Calculated properties

r2SCAN+rVV10 run on Na2Si2O5 (amorphous), reaction Na-O + NH3 → Na-NH2 + H-O of one molecule with one Na-O bond, sodium–oxygen bond of 2.28 Å taken as representative, attacked sodium with 5 O neighbours, leaving oxygen bonded to 1 Si and 3 Na at 86°, 99° and 134° to the bond, in the product (remark: a learned potential made the glass; other bonds change too) finished: q_Bader(attacked Na) = 0.89 e, atoms-in-molecules (AIM) net charge of the leaving oxygen = -1.57 e, Bader charge on the N atom of the molecule = -1.47 e, transferred-H Bader charge = 0.67 e